{"formula": "organosilicate glass (SiCOH) with two methyl groups to three Si (modelled as Si27C18O45H54)", "case": "reaction Si-O + NH3 → Si-NH2 + H-O of one molecule with one Si-O bond, at one 1.61 Å bond picked as typical, with the attacked Si bonded to 4 O, and the leaving O to 2 Si at an angle of 139° to the bond", "xc": "transition-state theory on r²SCAN+rVV10", "remark": "not checked against measurements; the glass is a bond-switching model; no tunnelling or back reaction", "log10 of the frequency factor in s⁻¹ at 900 °C, zero-point term included": 11.6}
{"formula": "BN", "sg": "F-43m", "case": "H on N's site, charge +2, no free-carrier scattering, 1e20 defects/cm³", "xc": "r²SCAN + T-matrix and Boltzmann transport", "remark": "this method missed its lab check on dopants that give free carriers", "mode-averaged phonon scattering rate at 3 THz due solely to defect-induced mass disorder [ns⁻¹]": 0.023, "mode-averaged phonon scattering rate at 4 THz due solely to defect-induced mass disorder [ns⁻¹]": 0.071, "mode-averaged phonon scattering rate at 6 THz due solely to defect-induced mass disorder [ns⁻¹]": 0.34, "mode-averaged phonon scattering rate at 8 THz due solely to defect-induced mass disorder [ns⁻¹]": 1.0, "mode-averaged phonon scattering rate at 12 THz due solely to defect-induced mass disorder [ns⁻¹]": 4.6, "mode-averaged phonon scattering rate at 16 THz due solely to defect-induced mass disorder [ns⁻¹]": 16}
{"formula": "COOH adsorbed on Rh(111) precovered with 3.0 CH2CHCH2 per nm²", "case": "1.01 nm² cell", "xc": "RPBE//rev-vdW-DF2", "remark": "the same calculation in rev-vdW-DF2 missed its lab check on clean surfaces", "E_f [H2O(g)/CH4(g)/H2(g) reference] [eV]": 2.30, "E_ads − E_ads(clean surface), positive if weaker [eV]": 0.29}
{"formula": "gas-phase dissociation Mo(NtBu)(OH)2 → Mo(OH)2 + NtBu", "xc": "B2GP-PLYP-D3(BJ)//ωB97X-D3(BJ)", "remark": "not checked against measurements; a ground state's spin is unsure", "bond strength (BDE, 0 K) [eV]": 5.25}
{"formula": "monoclinic gallium sesquioxide", "case": "(Va_Ga–Ti_Ga) defect complex, charge 0, spin 1, on the Ga site with 4 O at a mean 1.84 Å and the Ga site with 4 O at a mean 1.84 Å, about C2h symmetry, nucleus: Ti with 6 O at 1.96 to 1.97 Å, part of the defect, 3.71 Å from the atom with the most spin", "xc": "DD-PBE0 on HSE06 geometries", "remark": "transition-metal guests' couplings missed their lab check", "⁴⁷Ti Fermi contact term a_iso [MHz]": 0.08, "titanium-47 axial hyperfine parameter b, defined by A∥ = a + 2b [MHz]": -0.09}
{"formula": "hafnium zirconate (HfZrO4)", "sg": "Pc", "case": "interstitial Ar (Ar_i) diffusion, an ordered alloy, path: the lowest for long-range travel along one line, charge 0", "xc": "r²SCAN", "remark": "depends on the cell's size; not checked against measurements", "activation energy for migration [eV]": 1.56}
{"formula": "Sn vacancy in free-standing puckered monolayer SnS", "xc": "r²SCAN+rVV10", "remark": "one charge is never the lowest in HSE06 (negative U); such values missed their lab check", "charge-state transition level (+/0) referenced to the VBM [eV]": -0.12, "charge-state transition level (+/0) under the CBM [eV]": 1.99, "ε(+1/0) − E_vac [eV]": -5.07, "charge-state transition level (0/−) referenced to the VBM [eV]": 0.84, "charge-state transition level (0/−) under the CBM [eV]": 1.03, "ε(0/-1) − E_vac [eV]": -4.12}
{"formula": "a-In–Ga–Zn–O with cation ratio In:Ga:Zn = 1:3:2", "case": "Zn atom (neighbours O at 1.88, 2.02, 2.09 and 2.09 Å; H at 1.77 Å; nearest metal Ga at 2.88 Å; 1.77 Å from the defect) at interstitial H (charge 0; as H on metal; nearest metals Zn at 1.8 Å, Ga at 2.4 Å, Ga at 2.6 Å, Ga at 3.1 Å and Ga at 3.3 Å)", "xc": "r²SCAN", "remark": "a learned potential made the glass; this form is never the stable one in HSE06", "spin-up minus spin-down s-electron count in the atomic PAW sphere [electrons]": -0.011, "p-projected spin density integrated over the atomic PAW sphere [electrons]": 0.012, "d contribution to the atomic spin moment inside the PAW sphere [electrons]": 0.073}
{"formula": "zirconium(III) nitride (ZrN)", "sg": "Fm-3m", "case": "Sn diffusing by the vacancy mechanism, N-site substitutional–vacancy pair, vacancy also on the N site", "xc": "optB86b-vdW on r²SCAN geometries", "remark": "not checked against measurements; activation energies built on it missed their lab check", "migration barrier in all three dimensions [eV]": 3.17, "maximum saddle-point energy of the dopant-moving jumps, with the lowest dopant–vacancy pair as zero [eV]": 2.43}
{"formula": "intergranular diffusion of F along the Σ5 (210)[001] symmetrical tilt boundary in fcc Al", "xc": "GGA-PBEsol", "remark": "the same calculation in r2SCAN missed its lab check", "segregation energy relative to the most stable site in bulk Al (negative = favourable) [eV]": -0.65}
{"formula": "normal-density amorphous SiO2 generated by bond switching", "case": "one N2 molecule, site of lowest insertion energy in one supercell, nearest atom of the unperturbed glass 3.06 Å from its center, tightest contact N–O 2.94 Å", "xc": "r²SCAN+rVV10", "remark": "not checked against measurements; the glass is a bond-switching model", "E_sol (vs. free gas, < 0 if bound) [eV]": -0.29, "zero-point vibrational energy (ZPVE) correction to the solution energy [eV]": 0.03}
{"formula": "a-In–Ga–Zn–O with cation ratio In:Ga:Zn = 4:2:3", "case": "O atom (bonded to 1 In, 1 Ga and 1 Zn; 2.06 Å from the defect) at interstitial H (charge +1; as a hydroxyl; nearest metals Zn at 2.3 Å, Zn at 2.4 Å, Zn at 2.4 Å, In at 2.5 Å and Ga at 3.0 Å)", "xc": "r²SCAN", "remark": "such values missed their lab check; a learned potential made the glass", "C_Q(¹⁷O) [MHz]": 4.58, "EFG tensor asymmetry": 0.70}
{"formula": "the gas-phase dissociation Nb(O)H⁻ → NbO + H⁻", "xc": "ωB97M-V//ωB97X-D3(BJ)", "remark": "not checked against measurements; a ground state's spin is unsure", "energy change on dissociation at 0 K [eV]": 3.09}
{"formula": "gas-phase dissociative ionization e⁻ + Si(NHtBu)2 → Si(NHtBu)⁺ + NHtBu + 2 e⁻", "xc": "PBE0-D3(BJ)//ωB97X-D3(BJ)", "remark": "not checked against measurements", "thermochemical reaction threshold ΔE(0 K) [eV]": 10.12}
{"formula": "*SiHF2 → *SiHF + *F on t-MoSi2(112) (tetragonal phase, Si-terminated)", "xc": "harmonic transition-state theory on rev-vdW-DF2", "remark": "this method missed its lab check on barriers; the saddle is mainly another motion than the bond's breaking", "log10(k_1/s⁻¹), forward step, T = 200 °C": 7.9, "log10(k_1/s⁻¹), forward step, T = 300 °C": 8.6, "log10(k_1/s⁻¹), forward step, T = 400 °C": 9.1, "lg(k_rev/s⁻¹) at 300 °C, site-normalised, unit coverages": 7.2}
{"formula": "Cl atom loss from gaseous IrFCl3 to form IrFCl2", "xc": "B2GP-PLYP-D3(BJ)//ωB97X-D3(BJ)", "remark": "not checked against measurements", "bond strength (BDE, 0 K) [eV]": 2.43}
{"formula": "AuBa", "sg": "Pnma", "case": "crystal structure from r²SCAN, cell edges b, c, a in order of increasing length", "xc": "LAK + Boltzmann transport with a constant relaxation time", "remark": "the same calculation in r2SCAN missed its lab check on Hall coefficients for a constant mean free path; the mean Hall coefficient's sign depends on the scattering that is assumed", "ordinary low-field Hall coefficient R_H for B ∥ a at 295 K (negative for electrons) [×10⁻¹⁰ m³/C]": 2.62, "ordinary low-field Hall coefficient R_H for B ∥ b at 295 K (negative for electrons) [×10⁻¹⁰ m³/C]": -3.49, "ordinary Hall resistivity per unit field ρ_H/B at 295 K for weak B along c (negative for electron-like conduction) [×10⁻¹⁰ m³/C]": 11.3, "directionally averaged low-field Hall coefficient R_0 at T = 295 K [×10⁻¹⁰ m³/C]": 3.49}
{"formula": "a Si dangling bond (backed by two C and one N) near the interface of nitrided SiO2 on 4H-SiC(11-20)", "case": "0.6 Å into the 4H-SiC from interface 2, total charge 0, reaction: Si• + H2 → Si-H + H", "xc": "r²SCAN", "remark": "one path at one site in one model; a doubtful saddle; no saddle lies above both ends; the same calculation in HSE06 missed its lab check", "energy of the transition state with respect to the neutral dangling bond plus free H2 [eV]": 0.85}
{"formula": "Zr substituting for Ti at the 180° domain wall on (100) in tetragonal BaTiO3", "case": "strained to match SrTiO3 in a and b, defect carrying charge 0 at (0.5, 0.5, 0.5) in units of the non-polar parent's lattice vectors, sheet density of one defect per 65 Å² of wall, wall translated with a flat profile", "xc": "LDA on r²SCAN+rVV10 geometries", "remark": "not checked against measurements; may not be converged with the cell's length", "barrier to the wall stepping through the defect in the more favorable direction [eV]": 0.205, "ΔE‡ of the domain-wall step through the defect, harder direction [eV]": 0.206, "overall energy barrier for the domain wall to pass the defect, easier direction [eV]": 0.377, "overall energy barrier for the domain wall to pass the defect, harder direction [eV]": 0.377, "activation energy for motion of an equal area of pristine domain wall [eV]": 0.350}
{"formula": "SiH3/Mo(111)", "xc": "optB88-vdW//rev-vdW-DF2", "remark": "the same calculation in rev-vdW-DF2 missed its lab check", "formation energy relative to SiH4(g) and H2(g) [eV]": -2.37}
{"formula": "loss of one H from AlH3(N(CH3)3)* to form AlH2(N(CH3)3)* and H* on nickel (111)", "xc": "rev-vdW-DF2", "remark": "it probably has a faster way to split", "TS Al···H distance (bond cleavage) [Å]": 2.01, "abs(ν_imag) at the TS, rigid slab [cm-1]": 220, "net Bader charge of the adsorbate at the transition state [e]": 0.82, "E_ZPE(TS) − E_ZPE(IS) [eV]": -0.04}
{"formula": "SiHSiH* dissociation to 2 SiH* on Ru(10-15)", "xc": "harmonic transition-state theory on optB88-vdW//rev-vdW-DF2", "remark": "the same calculation in rev-vdW-DF2 missed its lab check on barriers; an adsorbate has partly split", "log10(k_1/s⁻¹), forward step, T = 200 °C": 4.8, "log10(k_1/s⁻¹), forward step, T = 300 °C": 6.3, "log10(k_1/s⁻¹), forward step, T = 400 °C": 7.3}
{"formula": "the aqueous cleavage of the Si-H bond of Si(SiH3)(CH3)(OH)-H (a cluster model of silicon with carbon) by OH⁻", "case": "3 further explicit waters, etchant at 1 mol/L, associative path", "xc": "DLPNO-CCSD(T)/CBS//B3LYP-D4 plus ωB97M-V/SMD solvation", "remark": "this method missed its lab check", "free energy of the pre-reaction complex with respect to the isolated reactants at 25 °C [kJ mol⁻¹]": -9.3, "Gibbs energy of activation Δ‡G for TS1 measured from the isolated reactants (formation of the Si-O bond, 25 °C) [kJ mol⁻¹]": 50.0, "ΔG of the adduct intermediate with respect to the separate reactants at 25 °C [kJ mol⁻¹]": 30.7, "Gibbs free energy of TS2 (Si–H cleavage and 2 H transfers) relative to the separated reactants at 25 °C [kJ mol⁻¹]": 56.8, "ΔG(separated reactants → product complex) at 25 °C [kJ mol⁻¹]": -84.8}
{"formula": "one added water molecule (whole or as two hydroxyls) in amorphous In-Zn oxide (In:Zn = 2:1)", "case": "at a site beside a void where it rests at charge 0 as two hydroxyls, with O bonded to Zn at 1.99 Å, In at 2.29 Å, In at 2.33 Å, and O bonded to Zn at 1.94 Å, Zn at 2.06 Å, In at 2.37 Å", "xc": "DD-PBE0", "remark": "a learned potential made the glass; not checked against measurements, and a related check on crystals missed; one site in one model; includes a lasting rearrangement of the glass", "E_2OH − E_molecule [eV]": -0.84}
{"formula": "bare CoSi2(111), ending in a Si-Co-Si trilayer", "case": "surface Co atom (bonded to 7 Si, and to C of the adsorbate; 0.3 Å below the adsorbate-free surface's top heavy atom) beside intact adsorbed CO, coverage 0.91 per nm²", "xc": "RPBE ΔSCF on r²SCAN+rVV10 geometries", "remark": "its lab check passed, but had no case like this", "ΔBE(Co 2p3/2) vs. the substrate peak [eV]": 0.46}
{"formula": "neutral Ba atom interacting with a neutral Re atom in vacuum", "case": "lowest electronic state found, relative to the separated-atom limit", "xc": "scalar-relativistic CCSD(T)", "remark": "not checked against measurements; lacks spin-orbit coupling, which matters here", "energy relative to the separated atoms at R = 2 Å [eV]": 2.592, "energy relative to the separated atoms at R = 2.2 Å [eV]": 0.412, "energy relative to the separated atoms at R = 2.4 Å [eV]": -0.205}
{"formula": "bare Ru(0001) vs. methylated amorphous SiO2 standing in for SiOCH, σ(Si-CH3) = 2.8 nm⁻², σ(OH) = 1.4 nm⁻²", "case": "initial uptake of bis(ethylcyclopentadienyl)ruthenium after the inhibitor butanal (100 Pa; a full layer wherever it stays), precursor pressure of 10 Pa", "xc": "transition-state theory on r²SCAN+rVV10 (no better than guessing on published processes)", "remark": "this method missed its lab check on sticking probabilities; first steps on ideal surfaces, not a film's selectivity; one patch of a glass that a learned potential made; the slab may have a lower form; this approach missed its lab check on selectivity; uptake on Ru(0001) is rough; uptake on SiOCH may be too high", "log10 of the uptake rate ratio of Ru(0001) to SiOCH at 250 °C": 7.5, "log10 of the uptake rate ratio of Ru(0001) to SiOCH at 350 °C": 5.4}
{"formula": "the aqueous oxidation of the Si-Ge bond of SiH(SiH3)2-GeH3 (a cluster model of SiGe) by HO2⁻", "case": "3 further explicit waters, etchant at 1 mol/L, multistep oxidation", "xc": "r²SCAN-D4/SMD//B3LYP-D4", "remark": "this method missed its lab check; ωB97M-V's barriers for Ge and SiGe are far above those from measured etch rates", "ΔG‡ at 25 °C (maximum rise in G from the reactants or any prior minimum) [kJ mol⁻¹]": 35.3, "lg(k/s⁻¹) per bond from Eyring theory at 25 °C and c(etchant) = 1 mol/L": 6.6}
{"formula": "an isolated pair of neutral F and Bi atoms", "case": "lowest electronic state found, classical scattering by the repulsive part of the potential, Bi striking F at rest, by laboratory energy", "xc": "scalar-relativistic r²SCAN", "remark": "not checked against measurements", "cross-section for nuclear stopping at an energy of 1200 eV [eV Å²]": 652, "cross-section for nuclear stopping at an energy of 3600 eV [eV Å²]": 1200, "cross-section for nuclear stopping at an energy of 12000 eV [eV Å²]": 2040, "cross-section for nuclear stopping at an energy of 36000 eV [eV Å²]": 2980}
{"formula": "hydroxylated (-111) surface of monoclinic ZrO2, with 4.5 bridging OH groups per nm²", "case": "reaction C3H9OSi* + H2O → C3H10OSi + OH* at a full inhibitor layer of (dimethylamino)trimethylsilane (bound by SiMe3(NMe2) + H* → SiC3H9* + C2H7N; 3.0 per nm²), in-plane cell area 1.33 nm²", "xc": "optB88-vdW//r²SCAN+rVV10", "remark": "r2SCAN+rVV10 missed its lab check on layers' densities and losses", "energy change of reaction from isolated reactants to adsorbed products [eV]": -0.05, "E(separated products) − E(separated reactants) [eV]": 0.83, "ΔE_des (gaseous product) [eV]": 0.88}
{"formula": "cubic gallium monoarsenide", "case": "C_Ga defect, charge-neutral paramagnetic centers with 1 unpaired electron, N_def = 1×10^20 cm^-3", "xc": "r²SCAN + T-matrix and Boltzmann transport", "remark": "this method missed its lab check; leaves out scattering by the defect's spin or reorientation; the change in the bonds probably reaches beyond the atoms calculated", "⟨τ_ph-def⁻¹⟩ at 0.5 THz [ns⁻¹]": 0.062, "⟨τ_ph-def⁻¹⟩ at 1 THz [ns⁻¹]": 1.2, "⟨τ_ph-def⁻¹⟩ at 1.5 THz [ns⁻¹]": 8.8, "⟨τ_ph-def⁻¹⟩ at 2 THz [ns⁻¹]": 33, "⟨τ_ph-def⁻¹⟩ at 3 THz [ns⁻¹]": 64, "⟨τ_ph-def⁻¹⟩ at 4 THz [ns⁻¹]": 27}
{"formula": "Cl substituting for Cu at the (101)[010] symmetric tilt grain boundary in θ-CuAl2", "case": "substituting for Cu on the boundary plane, one solute atom per 0.92 nm²", "xc": "r²SCAN", "remark": "not checked against measurements; a lower structure of the clean boundary exists; the solute relaxes over 1 Å off that site", "E_seg vs. substitutional solute in bulk CuAl2 (E_seg < 0: segregation favored) [eV]": -1.21}